Computed values

MgZn3Sn2Si2N8 (No. 5) by vdW-DF2 (remark: doubtful: it includes the strain energy of another functional's geometry) => ΔH_f -0.62 eV atom⁻¹
ZrN (P63/mmc), (10-10) surface, 8.2 Å film by MACE-MPA-0 (machine-learned potential) => E_surf 1.69 J/m^2
Nb3CN2 (010) surface (No. 71), 6.6 Å film by DFT (PBE) => electronic DOS in a window of about ±0.2 eV centered on the Fermi energy 0.634 states/eV per atom
AlIn3Ga2As6 (No. 1) by PET-OMat-S (machine-learned potential) => mean atomic volume 26.5 Å³/atom
Sc2O3 (P-3m1), (0001) surface, 5.6 Å film by SevenNet-0 (machine-learned potential) => E_surf 0.40 J/m^2
PbFCl-type zirconium oxide sulfide by DFT (PBE) => cell length a 3.610 Å, c-axis lattice parameter 6.392 Å
Pb3SSe2 (No. 71) by DFT (r2SCAN) => calculated minimum direct band gap 0.661 eV
GeSi2O6 (No. 5), Si_Ge[0], 36-atom cell, from the pure elements by DFT (PBEsol) => formation enthalpy -3.63 eV
CuAu-ordered Ga2SbAs by PET-OMat-S (machine-learned potential) => shear modulus (VRH average) 33.24 GPa, Hill Young's modulus E_H 82.05 GPa, ΔE_mix vs. F-43m GaSb and F-43m GaAs 26.58 meV/atom, Hill-averaged Poisson ratio 0.234, aggregate compressional wave velocity V_P 4.295 km s⁻¹, polycrystalline transverse sound velocity 2.530 km s⁻¹
GeSiO4 (001) surface (No. 4), 21.4 Å film by PBEsol+D3(BJ) => VBM depth below vacuum 7.92 eV
TiNbO4 (Cmmm) by DFT (LDA) => electronic DOS in a window of about ±0.2 eV centered on the Fermi energy 0.570 states/eV per atom
InGaSeTe (100) surface (No. 5), 4.2 Å film by DFT (LDA) => EA 4.22 eV